Computed values

WCoP (Pnma), slab: large
functional: RPBE
remark: −1.20 eV on another face
DFT (RPBE) adsorption energy for O*: -0.95 eV

Tm2Ni3Si5 (Ibam), (101)-oriented surface
functional: RPBE
DFT (RPBE) adsorption energy for O*: -0.97 eV
DFT (RPBE) adsorption energy for N*: -0.54 eV
RPBE adsorption energy of N relative to that of O: 0.42 eV

Co3Si (P63/mmc), (10-10)-oriented surface, slab: large
functional: RPBE
DFT (RPBE) adsorption energy for O*: 0.05 eV

BaRu6O12 (P4/n), (100)-oriented surface
functional: RPBE
DFT (RPBE) adsorption energy for O*: 0.52 eV
DFT (RPBE) adsorption energy for C*: 2.55 eV
RPBE adsorption energy of C relative to that of O: 2.03 eV

ordered TaGa2.5Al0.5 (P21), (100)-oriented surface
functional: RPBE
DFT (RPBE) adsorption energy for O*: -0.68 eV

Ti3H (P-3m1), (0001)-oriented surface
functional: RPBE
DFT (RPBE) adsorption energy for O*: -1.06 eV
energy of adsorption of H2O (GGA-RPBE): -0.05 eV
ΔE_O* − ΔE_H2O* from RPBE: -1.01 eV

NbCoSi (Pnma), slab: large
functional: RPBE
remark: −1.99 eV on another face
DFT (RPBE) adsorption energy for O*: -1.11 eV

Mg2Ir5AlB2 (P4/mbm), (110)-oriented surface
functional: RPBE
DFT (RPBE) adsorption energy for O*: -0.88 eV
DFT (RPBE) adsorption energy for C*: 1.22 eV
RPBE adsorption energy of C relative to that of O: 2.10 eV

Ni2Se3 (Pbcn), (100)-oriented surface, slab: large
functional: RPBE
DFT (RPBE) adsorption energy for O*: 2.09 eV
energy of adsorption of OOH (GGA-RPBE): 4.24 eV
ΔE_O* − ΔE_OOH* from RPBE: -2.15 eV

Hf6Cd4Tl2N3 (C2/m), (001) surface, slab: large
functional: RPBE
remark: relaxed again to a volume 11% larger than its try's
DFT (RPBE) adsorption energy for O*: 1.30 eV

C15 ErPt2, (311)-oriented surface
functional: RPBE
DFT (RPBE) adsorption energy for O*: -1.77 eV

Ga9Ge2SiBiAs5 (C2), (100)-oriented surface
functional: RPBE
DFT (RPBE) adsorption energy for O*: 0.40 eV
energy of adsorption of CO (GGA-RPBE): -0.07 eV
ΔE_O* − ΔE_CO* from RPBE: 0.47 eV

Co5Ge (P-62m), (0001)-oriented surface
functional: RPBE
DFT (RPBE) adsorption energy for O*: -0.09 eV

V3Ni9Cu2 (Cmmm), (010)-oriented surface
functional: RPBE
DFT (RPBE) adsorption energy for O*: 0.29 eV
energy of adsorption of CO (GGA-RPBE): -1.38 eV
ΔE_O* − ΔE_CO* from RPBE: 1.68 eV

FeCoSi2 (P21), (100)-oriented surface
functional: RPBE
DFT (RPBE) adsorption energy for O*: -0.16 eV
energy of adsorption of CO (GGA-RPBE): -1.80 eV
ΔE_O* − ΔE_CO* from RPBE: 1.64 eV

Mn2FeAu2 (I4/mmm), (001) surface
functional: RPBE
remark: relaxed again to a c axis 13% longer than its try's
DFT (RPBE) adsorption energy for O*: 2.10 eV